Computed values

r2SCAN+rVV10 predicts that a hexagonal wurtzite Al0.75Y0.25N(0001) slab between the Nb-terminated (111) surfaces of two NbN electrodes shorted together (8 cation layers, ordered alloy whose minority cations form zigzag chains, rocksalt NbN pseudomorphic to the film, single ferroelectric domain, abrupt junctions) (remark: not checked against measurements; the electrode is strained by up to 7.4%; an electrode reconstructed) has an out-of-plane electric field in the film (negative when opposite to the polarization) of 1.7 MV/cm.
LDA on r2SCAN+rVV10 geometries gives a Pca21 Hf0.5Zr0.5O2(001) capacitor with VO2-terminated SrVO3(001) electrodes under short-circuit boundary conditions (8 cation planes thick, ordered alloy, cubic perovskite SrVO3 strained to fit the film, abrupt single-domain model, polarization counted from cubic fluorite) (remark: not checked against measurements; the electrode is strained by up to 6.8%; an electrode reconstructed; sensitive to spin) an out-of-plane electric field in the film (negative when opposite to the polarization) of 0.4 MV/cm.
TASK on r2SCAN+rVV10 geometries gives a shorted capacitor of tetragonal (P4mm) KNbO3 (001) between Pd(001) electrodes (16 cation planes thick, ending in NbO2 below and KO above, fcc Pd strained to fit the film, abrupt single-domain model, polarized toward the top interface) (remark: not checked against measurements; carriers spilled into the film in r2SCAN+rVV10, so barriers and fields reflect a pinned band edge, not the interface) an out-of-plane electric field in the film (negative when opposite to the polarization) of 1.9 MV/cm.
PBEsol on r2SCAN+rVV10 geometries gives an orthorhombic (Pca2_1) Hf0.5Zr0.5O2(001) ferroelectric capacitor with Al(111) electrodes at zero bias (8-cation-plane slab with ordered cations, fcc Al epitaxially strained to the slab, atomically abrupt contacts, no domain walls, zero of polarization at cubic fluorite) (remark: not checked against measurements; the electrode is strained by up to 6.9%) an out-of-plane electric field in the film (negative when opposite to the polarization) of 0.1 MV/cm.
LDA on r2SCAN+rVV10 geometries predicts that the short-circuited Ag/PbTiO3/Ag heterostructure (tetragonal P4mm film, all layers (001)-oriented) (17 cation planes thick, ending in TiO2, fcc Ag strained to fit the film, abrupt single-domain model) (remark: not checked against measurements; the electrode is strained by up to 5.0%; carriers spilled into the film in r2SCAN+rVV10, so barriers and fields reflect a pinned band edge, not the interface) has an out-of-plane electric field in the film (negative when opposite to the polarization) of -3.2 MV/cm.
LDA on r2SCAN+rVV10 geometries gives an orthorhombic (Pca2_1) Hf0.5Zr0.5O2(001) ferroelectric capacitor with Mo(110) electrodes at zero bias (8 cation planes thick, ordered alloy, bcc Mo strained to fit the film, abrupt single-domain model, polarization counted from cubic fluorite, with 1/2 O added and 1/2 H added for each outermost cation at its top interface, polarized away from the top interface) (remark: not checked against measurements) an out-of-plane electric field in the film (negative when opposite to the polarization) of -2.0 MV/cm.
PBEsol on r2SCAN+rVV10 geometries gives a ferroelectric Pca2_1 Hf0.5Zr0.5O2(001) film sandwiched between W-terminated WN(0001) electrodes under short-circuit conditions (8-cation-plane slab with ordered cations, WN in the NiAs structure epitaxially strained to the slab, atomically abrupt contacts, no domain walls, zero of polarization at cubic fluorite) (remark: not checked against measurements; the electrode is strained by up to 7.2%) an out-of-plane electric field in the film (negative when opposite to the polarization) of -0.3 MV/cm.
LDA on r2SCAN+rVV10 geometries predicts that an orthorhombic (Pca2_1) Hf0.5Zr0.5O2(001) ferroelectric capacitor with Au(111) electrodes at zero bias (8-cation-plane slab with ordered cations, fcc Au epitaxially strained to the slab, atomically abrupt contacts, no domain walls, zero of polarization at cubic fluorite) (remark: not checked against measurements; an electrode reconstructed) has an out-of-plane electric field in the film (negative when opposite to the polarization) of -0.4 MV/cm.